In experiments on BeO (P63mc), the band gap is 10.5 eV. LDA gives wurtzite BeO (P63mc) a theoretical VBM–CBM gap of 7.60 eV.